A pair made of Nb on the Zr site and Si on the Zr site in monoclinic ZrO2 was studied in r2SCAN, where its double donor level (2+/+) above E_v equals -0.01 eV, its donor level (+/0) above E_v equals 3.47 eV and its acceptor ionization energy (0/-) equals 3.74 eV.

A (110) slab of C8H8BF2LiN2O4 [P21/m, monoclinic] (top layer H (out of COH), then 2 H (out of COH3), N (out of NF), C, F, C, CH (out of CH2), CH2, C, BO (out of BOF) and C, from the bulk band edges) was studied in r2SCAN+rVV10, where its ionisation energy equals 7.6 eV.

The (11-1) surface of Cs3NaPt2(CN)8·3H2O [C2/c] (ending in N over N and C, from the bulk band edges) was studied in HSE06, where its ionisation energy equals 6.3 eV.

Interstitial O in Ba2Ga6O11 [Pnnm, orthorhombic] (at the defect's most favorable μ limit) was studied in r2SCAN with HSE06 band edges (remark: further charges may be stable), where its defect formation energy at mid-gap equals 2.04 eV.

S on the N site in Li2CN2 [I4/mmm, tetragonal] (at the defect's most favorable μ limit) was studied in r2SCAN with HSE06 band edges, where its formation energy in the +1 charge state with the Fermi level at the valence band maximum equals 1.48 eV, its formation energy in the 0 charge state with the Fermi level at the valence band maximum equals 4.27 eV and its formation energy in the -1 charge state with the Fermi level at the valence band maximum equals 7.37 eV.

Within r2SCAN with HSE06 band edges, F on S's site in chalcopyrite CuInS2 [I-42d] (remark: further charges may be stable) is found to have a transition level (+/-) above E_v of 1.10 eV and a transition level (+/-) below E_c of 0.09 eV.

Within RPA+ on r2SCAN's orbitals, V migration by the interstitial mechanism in Si (diamond-cubic, charge 0, unpaired electrons: 1) (remark: If the spin changes on the way, to 5 unpaired electrons, the barrier in r2SCAN could be as low as 1.18 eV; In HSE06 the form with 5 unpaired electrons is 0.09 eV lower, and its own barrier is 1.00 eV; If the spin changes on the way, to 3 unpaired electrons, the barrier in r2SCAN could be as low as 1.38 eV; If the spin changes on the way, to 3 unpaired electrons, the barrier in HSE06 could be as low as 1.12 eV) is found to have a migration barrier in all three dimensions of 1.77 eV.

Eu on In's site in CuMg2InS4 [I-42m] (in the growth that favours it most) was studied in r2SCAN with HSE06 band edges, where its formation energy in the +1 charge state with the Fermi level at the valence band maximum equals 1.63 eV, its formation energy in the 0 charge state with the Fermi level at the valence band maximum equals 1.40 eV and its formation energy in the -1 charge state with the Fermi level at the valence band maximum equals 2.98 eV.